Within r²SCAN+U, Cr2UO6 in P-31m is found to have a magnetic moment of 0.0 μB per atom.